{"compound": "bare Mo(110) versus amorphous Si₃N₄ with 4.3 NH₂ and 4.3 NH per nm²", "system": "initial uptake of MoCl5 after the inhibitor butyl(dimethylamino)dimethylsilane (100 Pa; a layer with a one-molecule gap in each cell wherever it stays), partial pressure of the precursor: 10 Pa", "method": "transition-state theory on rev-vdW-DF2//r²SCAN+rVV10 (no better than guessing on published processes)", "remark": "this method missed its lab check on sticking probabilities; first steps on ideal surfaces, not a film's selectivity; one patch of a glass that a learned potential made; the slab has a lower form; this approach missed its lab check on selectivity; uptake on Mo(110) is rough; uptake on Si3N4 may be too high", "log10 of the uptake rate on Mo(110) over that on Si3N4 (250 °C)": 0.0, "log10 of the uptake rate on Mo(110) over that on Si3N4 (400 °C)": 0.5}